Calculated properties

With a mean-field microkinetic model on optB88-vdW//rev-vdW-DF2 (worse than guessing on published processes), we obtain for thermal ALD of MoSi2 on Si-terminated tetragonal MoSi2(112) from Mo(PF3)6, then SiH3N(CH3)2 (doses: 10 Pa for 2 s then 100 Pa for 10 s, with 5 s purges) (remark: this model missed its lab check; saturation is unsure, as dense layers rebuild the surface; no growth of MoSi2; that may be false, as this functional puts deposition too far uphill) a net Mo growth per cycle at 200 °C of 0.00 atoms/nm², a net Si growth per cycle at 200 °C of 0.00 atoms/nm², a net Mo growth per cycle at 300 °C of 0.00 atoms/nm² and a net Si growth per cycle at 300 °C of 0.00 atoms/nm².
Calculations on thermal ALD of molybdenum on Mo(110) with Mo(C6H6)2 as the precursor, followed by O2 and then CH3OH (doses: 10 Pa for 2 s then 100 Pa for 10 s then 100 Pa for 10 s, with 5 s purges) with a mean-field microkinetic model on r2SCAN+rVV10//rev-vdW-DF2 (worse than guessing on published processes) (remark: this model missed its lab check; the model has no sink for the precursor's carbon, so any that stays limits growth; saturation is unsure, as dense layers rebuild the surface; no growth of Mo, with solid MoO2 favoured; that may be false, as this functional puts deposition too far uphill; the lack of growth may be false, as a ligand can't leave in the model) yield a net Mo growth per cycle at 100 °C of 0.00 atoms/nm².
With a mean-field microkinetic model on r2SCAN+rVV10//rev-vdW-DF2 (worse than guessing on published processes), we obtain for thermal ALD of Mo3Si on Si-terminated Mo3Si(110) from MoI4, then SiH2Cl2 (doses: 10 Pa for 2 s then 100 Pa for 10 s, with 5 s purges) (remark: this model missed its lab check; growth from the precursor alone may be false; some by-products' volatility is assumed; unlimited, CVD-like growth from an endless supply of gas, off the film's composition, with solid MoI2 favoured) a net Mo growth per cycle at 400 °C of 340 atoms/nm² and a net Si growth per cycle at 400 °C of 680 atoms/nm².